1. gallium monoarsenide, Bi_Ga defect, net spin moment: 0 μB for charge +2, 1 μB for charge +1: DD-r2SCAN (remark: such barriers missed their lab check, and real ones can be far lower) activation barrier for capture of an electron at charge +2, Marcus model 1.83 eV, classical hole capture barrier at charge +1 from the configuration coordinate diagram 0.04 eV, ΔEb for h⁺ capture (Marcus), initial charge state +1 0.03 eV
2. elemental silicon, Zn_Si–Cr_i complex, net spin moment: 3 μB for charge +1, 4 μB for charge 0: DD-r2SCAN (remark: such barriers missed their lab check, and real ones can be far lower) activation barrier for capture of an electron at charge +1, Marcus model 1.18 eV, classical hole capture barrier at charge 0 from the configuration coordinate diagram 0.45 eV, ΔEb for h⁺ capture (Marcus), initial charge state 0 0.31 eV
3. m-hafnium(IV) oxide, W_i defect, net spin moment: 0 μB for charge +2, 1 μB for charge +1: r2SCAN (remark: the carrier changes its orbital on the way; such barriers missed their lab check, and real ones can be far lower) activation barrier for capture of an electron at charge +2, Marcus model 0.01 eV
4. anatase (titanium(IV) oxide), N_O defect, N↑ − N↓ equivalent to 2 μB at q = +3 and 1 μB at q = +2, higher-lying local minimum at q = +2: HISS (remark: one charge is never the lowest (negative U); the host also self-traps holes; such barriers missed their lab check, and real ones can be far lower) ΔEb for h⁺ capture (Marcus), initial charge state +2 0.18 eV
5. beta-trisilicon tetranitride, Ge_Si–P_Si complex, net spin moment: 0 μB for charge +1, 1 μB for charge 0: HSE06 (remark: one charge is never the lowest (negative U); such barriers missed their lab check, and real ones can be far lower) activation barrier for capture of an electron at charge +1, Marcus model 0.00 eV, classical hole capture barrier at charge 0 from the configuration coordinate diagram 1.91 eV, ΔEb for h⁺ capture (Marcus), initial charge state 0 2.11 eV
6. 4H-carborundum, Al_Si defect, at the h site of Si, total magnetic moment 1 μ_B for q = 0 and 0 μ_B for q = -1: HISS (remark: from an extrapolated curve; such barriers missed their lab check, and real ones can be far lower) ΔEb for h⁺ capture (Marcus), initial charge state -1 0.02 eV
7. monoclinic zirconium(IV) oxide [P2_1/c], Ni_Zr defect, net spin moment: 2 μB for charge -2, 1 μB for charge -3: DD-r2SCAN (remark: the carrier changes its orbital on the way; one vibration describes it poorly; from an extrapolated curve; such barriers missed their lab check, and real ones can be far lower) activation barrier for capture of an electron at charge -2, Marcus model 0.34 eV
8. alpha-quartz silicon(IV) oxide [P3_221], S_O–Zr_Si complex, N↑ − N↓ equivalent to 0 μB at q = +2 and 1 μB at q = +1, higher-lying local minimum at q = +1: r2SCAN (remark: it has rearranged away from the named sites; the carrier changes its orbital on the way; one vibration describes it poorly; from an extrapolated curve; such barriers missed their lab check, and real ones can be far lower) activation barrier for capture of an electron at charge +2, Marcus model 0.89 eV, ΔEb for h⁺ capture (Marcus), initial charge state +1 0.47 eV
9. zinc-blende GaP [F-43m], vacancy of P, net spin 0 μB at charge +1 and 1 μB at charge 0: HSE06 (remark: one charge is never the lowest (negative U); such barriers missed their lab check, and real ones can be far lower) activation barrier for capture of an electron at charge +1, Marcus model 0.17 eV, ΔEb for h⁺ capture (Marcus), initial charge state 0 0.47 eV
10. β-gallium sesquioxide [C2/m], Se_O defect, O site with 4 Ga ligands, mean bond length 2.01 Å, net spin moment 1 μB when the charge is +5 and 0 μB when it is +4: r2SCAN (remark: it has rearranged away from the named sites; one charge is never the lowest (negative U); an unsure charge correction; one charge would lose its carrier to a band; the host also self-traps holes; from an extrapolated curve; such barriers missed their lab check, and real ones can be far lower) ΔEb for h⁺ capture (Marcus), initial charge state +4 0.41 eV
11. cubic diindium trioxide, Tc_In defect, In site with 6 O ligands, mean bond length 2.19 Å, net spin moment 1 μB when the charge is +3 and 2 μB when it is +2: DD-r2SCAN (remark: the host also self-traps holes; such barriers missed their lab check, and real ones can be far lower) ΔEb for h⁺ capture (Marcus), initial charge state +2 0.00 eV
12. zircon-type hafnium(IV) silicate, F_O defect, net spin moment: 0 μB for charge +1, 1 μB for charge 0: r2SCAN (remark: one charge is never the lowest (negative U); the carrier changes its orbital on the way; one vibration describes it poorly; from an extrapolated curve; such barriers missed their lab check, and real ones can be far lower) activation barrier for capture of an electron at charge +1, Marcus model 0.37 eV, ΔEb for h⁺ capture (Marcus), initial charge state 0 0.66 eV
13. hexagonal boron nitride, N_B defect, net spin moment: 0 μB for charge 0, 1 μB for charge -1: HSE06 (remark: a lower electronic state was found; the same atoms are lower as another defect; other motions may carry the capture; one vibration describes it poorly; from an extrapolated curve; such barriers missed their lab check, and real ones can be far lower) ΔEb for h⁺ capture (Marcus), initial charge state -1 1.01 eV
14. aluminium nitride, Os_Al defect, net spin moment: 0 μB for charge +1, 1 μB for charge 0: r2SCAN (remark: such barriers missed their lab check, and real ones can be far lower) activation barrier for capture of an electron at charge +1, Marcus model 0.73 eV, classical hole capture barrier at charge 0 from the configuration coordinate diagram 1.37 eV, ΔEb for h⁺ capture (Marcus), initial charge state 0 1.29 eV
15. germanium, As_Ge–V_Ge complex, net spin moment: 1 μB for charge 0, 0 μB for charge -1: HISS (remark: the spin is unsure; a lower electronic state was found; other motions may carry the capture; such barriers missed their lab check, and real ones can be far lower) activation barrier for capture of an electron at charge 0, Marcus model 0.24 eV
16. HfZrO4 [Pc], Cr on Hf's site, net spin 1 μB at charge +1 and 2 μB at charge 0: DD-r2SCAN (remark: the host also self-traps holes; such barriers missed their lab check, and real ones can be far lower) ΔEb for h⁺ capture (Marcus), initial charge state 0 0.00 eV
17. indium gallium zinc oxide [P2/m], Sn_Ga–W_In complex, cation-ordered model, 6-fold O-coordinated In site, mean neighbour distance 2.19 Å, spin moment 1 μB at charge +3 and 2 μB at charge +2: DD-r2SCAN (remark: the same atoms are lower as another defect; the pair isn't bound at some charges; such barriers missed their lab check, and real ones can be far lower) activation barrier for capture of an electron at charge +3, Marcus model 0.02 eV, classical hole capture barrier at charge +2 from the configuration coordinate diagram 0.98 eV, ΔEb for h⁺ capture (Marcus), initial charge state +2 0.70 eV
18. gallium mononitride, Be_Ga–V_Ga complex, net spin moment: 2 μB for charge -2, 1 μB for charge -3: r2SCAN (remark: the pair isn't bound at some charges; such barriers missed their lab check, and real ones can be far lower) activation barrier for capture of an electron at charge -2, Marcus model 0.05 eV
19. tetragonal SrTiO3 [I4/mcm], Re on Ti's site, net spin 0 μB at charge +3 and 1 μB at charge +2: r2SCAN (remark: the carrier changes its orbital on the way; depends on the cell's size; may include a distortion of the host itself; such barriers missed their lab check, and real ones can be far lower) activation barrier for capture of an electron at charge +3, Marcus model 0.00 eV, classical hole capture barrier at charge +2 from the configuration coordinate diagram 0.20 eV, ΔEb for h⁺ capture (Marcus), initial charge state +2 0.24 eV